{"compound": "Ti2Mo5", "space_group": "R-3m", "method": "EAM (force field)", "bulk elastic modulus [GPa]": 197}
{"compound": "Cd4S2TeSe", "space_group": "I-4", "method": "GGA-PBEsol", "bulk elastic modulus [GPa]": 54}
{"compound": "BeOsSi", "space_group": "I4mm", "method": "SG4", "bulk elastic modulus [GPa]": 261}
{"compound": "Pt2Ni8Ga", "space_group": "C2/m", "method": "GGA-PBEsol", "bulk elastic modulus [GPa]": 229}
{"compound": "PbCdBr2I2", "space_group": "C2/m", "method": "PET-MAD-S 1.6+D3(BJ) (machine-learned potential)", "bulk elastic modulus [GPa]": 15}
{"compound": "Mg8Ru4AlIn3", "space_group": "Imm2", "method": "PET-OMat-S (machine-learned potential)", "bulk elastic modulus [GPa]": 78}
{"compound": "Cd4SiGeSe8", "space_group": "Amm2", "method": "MACE-MPA-0+D3(BJ) (machine-learned potential)", "bulk elastic modulus [GPa]": 31}
{"compound": "AlVO4", "space_group": "F-43m", "method": "GGA-PBEsol", "bulk elastic modulus [GPa]": 100}